DFT results

| crystal | space group | system | theory | remark | result | experimental value |
|---|---|---|---|---|---|---|
| AlB2-type TiB2 | - | biaxially strained by -2% in the (11-20) plane | DFT-r2SCAN | - | calculated band gap 0.00 eV | unstrained TiB2 (P6/mmm): band gap 0 eV (a metal, no gap) |
| PbZrO3 | Amm2 | (010) in-plane biaxial strain of +1.6%, no out-of-plane cell relaxation | GLLB-SC | - | calculated lowest direct band-gap energy E_dir 5.087 eV | - |
| ordered PbS0.125Se0.875 | Pmmm | - | revPBE | doubtful | hole conductivity effective mass (directional harmonic mean) 0.117 m₀ | - |
| Sn3GeSSe7 | - | nanosheet | PW91 | - | ionization potential 6.06 eV | - |
| NiAl2 | C2/m | biaxially strained by -2.25% in the (001) plane | EAM (force field) | - | strain energy per atom 8.415 meV atom⁻¹; avg. in-plane stress (+ = tension) -4.835 GPa | - |
| Mn2Sb2O5 | P-3m1 | - | DFT (LDA) | - | total magnetic moment per atom 1.10 Bohr magnetons per atom | - |
| HfSnS4 | Imma | (010) in-plane biaxial strain of -2.25%, no out-of-plane cell relaxation | MACE-MPA-0 (machine-learned potential) | - | strain energy per atom 8.299 meV atom⁻¹; avg. in-plane stress (+ = tension) -2.617 GPa | - |
| ZrTi2N3 | P-3m1 | on the lattice of ZrV2N3 | optB88-vdW | - | DOS near E_F (about ±0.2 eV) 0.354 states/eV per atom | - |
| Li2SiO3 | Cmc21 | - | DFT (LDA) | - | m_e* 0.57 m₀ | - |
| Zr2PtNiSn2 | R3m | - | MACE-MPA-0 (machine-learned potential) | - | min. optical phonon freq. at Γ (imag. as negative) 86.44 cm-1 | - |
| ordered Ga0.2Al0.8P | Imm2 | - | DFT (LDA) | - | longitudinal acoustic velocity (polycrystalline average) 7.487 km s⁻¹; polycrystalline transverse sound velocity 4.196 km s⁻¹; Debye temperature from elastic wave velocities 511.6 K | - |
| ordered Ge0.5Si2.5N4 | Pm | uniaxially strained by -0.8% along [100] | HSE06@PBE | - | calculated lowest direct band-gap energy E_dir 5.627 eV | - |
| wurtzite MgTe | P63mc | - | HSE06@PBE | - | calculated band gap 3.28 eV | band gap 3.49 eV (β, wurtzite, direct) |
| ordered Cd0.5Zn0.5S | P-4m2 | - | MACE-MPA-0 (machine-learned potential) | - | volume per atom 23.0 Å³/atom | - |
| Ba2ZrTiO6 | Amm2 | (100) in-plane biaxial strain of +2%, no out-of-plane cell relaxation | DFT-PBE | without LO-TO splitting | highest phonon wavenumber at q = 0 (without LO–TO splitting) 670 cm-1 | - |
| SrCaVO4 | I4mm | applied [110]–[001] shear of +1.5% | DFT (LDA) | - | calculated band gap 0.00 eV | - |
| TlAlSSe | R3m | +0.75% biaxial strain in the (0001) plane | DFT-r2SCAN | - | strain energy per atom 0.881 meV atom⁻¹; avg. in-plane stress (+ = tension) 0.908 GPa | - |
| ordered Zr0.25Ti0.75Si | Pm | - | PET-MAD-S 1.6 (machine-learned potential) | - | bulk modulus B_0 136 GPa | - |
| Li3SbO3 | I-43m | - | DFT-PBEsol | - | volume per atom 11.2 Å³/atom | - |
| Zr2WMoS8 | P3m1 | uniaxially strained by -1.5% along [1-100] | PBE+D3(BJ) | - | volume per atom 19.2 Å³/atom | - |
| ordered Mg0.5Zn0.5O | P3m1 | biaxially strained by -0.8% in the (0001) plane | DFT-PBE | - | ε_⊥ (normal to the (0001) plane) 0.792 % | - |
| ordered Ge0.75Si1.25C | P3m1 | 4.5 GPa | DFT-PBE | doubtful: the k-mesh, or the interpolation on it, may be too coarse | DOS near E_F (about ±0.4 eV) 0.289 states/eV per atom | - |
| SnWS4 | P-6m2 | - | DFT-HSE06 | doubtful: the step to a band edge, which was taken from another method's bands, may not hold here | calculated lowest direct band-gap energy E_dir 1.693 eV | - |
| 1T-SnSSe | - | biaxially strained by +1.5% in the (0001) plane | LDA (VWN) | - | calculated lowest direct band-gap energy E_dir 0.653 eV | - |